First-principles data

Task: estimate the DFT (r2SCAN) result for ScTiPt2 (Pmma).
Answer: states at the Fermi level per eV per atom of its element (Sc 3d) 0.53, states at the Fermi level per eV per atom of its element (Ti 3d) 1.00 and states at the Fermi level per eV per atom of its element (Pt 5d) 0.18

Task: estimate the r²SCAN+rVV10 result for HgZnSe2 (Pnma).
Answer: electron density of states mass 0.16 m_e, effective density of conduction states at 300 K 1.6e+18 per cm³, distance to the next conduction band 1.02 eV, hole mass 0.36 m_e, hole density of states mass 0.71 m_e and effective density of valence states at 300 K 1.5e+19 per cm³

Task: estimate the hybrid DFT (HSE06) result for Ge3O4 (Pbam).
Answer: computed band gap 2.33 eV

Q: What does DFT (r2SCAN) give for Ti6C2N (P42/mnm)?
A: The colour CIELAB (L*) is 72, the colour CIELAB (a*) is -1, the colour CIELAB (b*) is -1 and the colour CIELAB (C*) is 1.

Q: What does DFT (r2SCAN) give for monoclinic PtRh$_{2}$Co$_{8}$ (C2/m)?
A: The states at Fermi level with spin-orbit coupling is 0.79 per eV per atom and the cohesive energy with spin-orbit coupling is 4.80 eV/atom.

Task: estimate the DFT (r2SCAN) result for monoclinic InPd$_{4}$Mn (C2/m).
Answer: states at the Fermi level 0.35 per eV per atom

Task: estimate the r²SCAN+rVV10 result for tetragonal HgAgCs$_{2}$Cl$_{6}$ (I4/mmm).
Answer: bulk over shear modulus 1.75, longitudinal sound speed 2.92 km/s, transverse sound speed 1.66 km/s, mean sound speed 1.85 km/s, Debye temperature 179 K and minimum lattice thermal conductivity 0.37 W/(m K)

Task: estimate the r²SCAN+rVV10 result for monoclinic PbBa$_{4}$TeBr$_{2}$ (P2/m).
Answer: reflectance (450 nm) 19 %, reflectance (550 nm) 21 %, reflectance (633 nm) 23 % and reflectance (650 nm) 23 %